DFT results

CdP2 (Pna21), at 3 GPa
functional: vdW-DF-cx
harmonic mean of the directional hole effective masses: 0.520 m_0

monoclinic C<sub>4</sub>H<sub>4</sub>I<sub>2</sub>HgN<sub>2</sub> (C2/c), in the unit cell of C<sub>4</sub>H<sub>4</sub>Br<sub>2</sub>HgN<sub>2</sub>
functional: rVV10
harmonic mean of the directional hole effective masses: 0.435 m_0

monoclinic calcium gallium selenide (Ca<sub>2</sub>GaSe<sub>4</sub>) (P2<sub>1</sub>/c)
functional: r²SCAN
remark: doubtful
harmonic mean of the directional hole effective masses: 4.962 m_0

tetragonal Cs<sub>5</sub>AuO<sub>2</sub>Te (P4/mmm), -1.5% strain applied along the [001] axis
functional: PBEsol
remark: doubtful
harmonic mean of the directional hole effective masses: 1.634 m_0

monoclinic C<sub>4</sub>H<sub>9</sub>Cl<sub>2</sub>F<sub>3</sub>O<sub>3</sub>PSeSb (P2<sub>1</sub>/c)
functional: rVV10
remark: doubtful: two programs disagree under rVV10
harmonic mean of the directional hole effective masses: 2.481 m_0

rhombohedral CaZnGe<sub>2</sub>O<sub>6</sub> (R-3)
functional: WC
harmonic mean of the directional hole effective masses: 2.074 m_0

monoclinic In<sub>3</sub>GaAl<sub>2</sub>As<sub>5</sub>P (Cm)
functional: PBEsol
harmonic mean of the directional hole effective masses: 0.105 m_0
median optical transition energy: 3.620 eV

orthorhombic sulfur dioxide (SO<sub>2</sub>) (Aea2), pressurized to 1 GPa
functional: GLLB-SC
harmonic mean of the directional hole effective masses: 1.900 m_0

C20H28I2O4 (P21/c)
functional: HSE06+D3(BJ)
remark: doubtful
harmonic mean of the directional hole effective masses: 4.945 m_0

tetragonal sodium indium aluminum selenide (Na<sub>2</sub>InAlSe<sub>4</sub>) (I-4)
functional: PBEsol
harmonic mean of the directional hole effective masses: 0.546 m_0
G<sub>H</sub>: 7.76 GPa
Young's modulus E in the Hill approximation: 21.19 GPa
C<sub>11</sub>: 57.08 GPa
C<sub>12</sub>: 24.76 GPa

orthorhombic CaCu<sub>2</sub>SiSe<sub>3</sub>Te (Amm2), Cm chemical order, 41% hetero-pairs
functional: PBEsol
harmonic mean of the directional hole effective masses: 0.434 m_0
ΔE relative to the Cm ordered structure (54% unlike pairs): 12.44 meV/atom

monoclinic cesium potassium indium oxide (CsKIn<sub>2</sub>O<sub>2</sub>) (Cm)
functional: optB88-vdW
harmonic mean of the directional hole effective masses: 1.392 m_0

monoclinic C<sub>3</sub>H<sub>6</sub>CrN<sub>2</sub>O<sub>6</sub> (P2<sub>1</sub>/m)
functional: r2SCAN+rVV10
remark: doubtful
harmonic mean of the directional hole effective masses: 5.278 m_0

palmierite-type Ba<sub>3</sub>Nb<sub>2</sub>O<sub>8</sub> (R-3m), +1% (0001) biaxial strain
functional: PBEsol
harmonic mean of the directional hole effective masses: 1.609 m_0
ΔE vs. the undeformed cell: 0.731 meV/atom
mean in-plane stress (negative in compression): 0.921 GPa

monoclinic hafnium zirconium titanium oxide (Hf<sub>2</sub>ZrTiO<sub>8</sub>) (C2/m), +1.5% (001) biaxial strain, out-of-plane dimension fixed
functional: r²SCAN
harmonic mean of the directional hole effective masses: 2.145 m_0
ΔE vs. the undeformed cell: 8.499 meV/atom
mean in-plane stress (negative in compression): 7.718 GPa

orthorhombic lead zirconium tin oxide (Pb<sub>2</sub>ZrSnO<sub>6</sub>) (Pmm2)
functional: r2SCAN+rVV10
remark: doubtful
harmonic mean of the directional hole effective masses: 0.989 m_0

orthorhombic C<sub>4</sub>H<sub>4</sub>I<sub>2</sub>ZnN<sub>2</sub> (Imma), pressurized to 6 GPa
functional: optB88-vdW
harmonic mean of the directional hole effective masses: 0.445 m_0

trigonal copper cobalt aluminum oxide (Cu<sub>2</sub>CoAlO<sub>4</sub>) (P-3m1)
functional: r²SCAN
harmonic mean of the directional hole effective masses: 5.156 m_0

monoclinic CuAgSbO<sub>3</sub> (Pc)
functional: HSE06
remark: doubtful
harmonic mean of the directional hole effective masses: 2.349 m_0

orthorhombic Al<sub>8</sub>P<sub>5</sub>Bi<sub>3</sub> (Amm2)
functional: r²SCAN
harmonic mean of the directional hole effective masses: 0.283 m_0
G<sub>H</sub>: 38.98 GPa
Young's modulus E in the Hill approximation: 98.43 GPa
Poisson's ratio (Voigt–Reuss–Hill average): 0.263
longitudinal acoustic velocity (polycrystalline average): 5.331 km/s

cubic lithium lutetium rhodium antimonide (LiLuRhSb) (F-43m), in the unit cell of LiScRhSb
functional: r2SCAN+SOC
harmonic mean of the directional hole effective masses: 0.270 m_0

C6H9N5Pd (P-1), at 2 GPa
functional: rVV10
remark: doubtful
harmonic mean of the directional hole effective masses: 2.896 m_0

C6H4BrNO (P21), at 4 GPa
functional: r2SCAN+D3(BJ)
harmonic mean of the directional hole effective masses: 3.172 m_0

SrPdF6 (R-3)
functional: LDA
remark: doubtful
harmonic mean of the directional hole effective masses: 2.933 m_0

rhombohedral indium scandium aluminum nitride (InSc<sub>2</sub>Al<sub>4</sub>N<sub>7</sub>) (R3m), +1% (0001) biaxial strain
functional: r²SCAN
harmonic mean of the directional hole effective masses: 0.757 m_0
ΔE vs. the undeformed cell: 2.615 meV/atom
mean in-plane stress (negative in compression): 3.577 GPa

K2CeAg2S4 (#12), -4.5% [001] uniaxial strain, lateral dimensions fixed
functional: PBEsol
harmonic mean of the directional hole effective masses: 1.008 m_0
ΔE vs. the undeformed cell: 10.65 meV/atom
tension-positive uniaxial stress: -3.047 GPa

monoclinic phosphoric acid (H<sub>3</sub>PO<sub>4</sub>) (Cm), pressurized to 4 GPa
functional: mTASK
remark: doubtful
harmonic mean of the directional hole effective masses: 3.001 m_0

cubic nitrogen dioxide (Im-3)
functional: rev-vdW-DF2
harmonic mean of the directional hole effective masses: 2.087 m_0
G<sub>H</sub>: 7.55 GPa
Young's modulus E in the Hill approximation: 18.46 GPa
C<sub>11</sub>: 25.80 GPa
C<sub>12</sub>: 3.76 GPa

PdS6Br2 (P-1), +1% uniaxial strain along [001], other dimensions held
functional: rev-vdW-DF2
harmonic mean of the directional hole effective masses: 1.248 m_0
ΔE vs. the undeformed cell: 0.179 meV/atom
tension-positive uniaxial stress: 0.394 GPa

triclinic PdPtSe<sub>2</sub>O<sub>6</sub> (P-1), -3% strain applied along the [001] axis
functional: rSCAN
harmonic mean of the directional hole effective masses: 1.950 m_0

monoclinic gallium aluminum phosphide (Ga<sub>2</sub>AlP<sub>3</sub>) (Cm)
functional: PBEsol
harmonic mean of the directional hole effective masses: 0.246 m_0

C3H6N8 (P-1), -1% biaxial strain in the (001) plane
functional: r2SCAN+D3(BJ)
remark: doubtful
harmonic mean of the directional hole effective masses: 2.582 m_0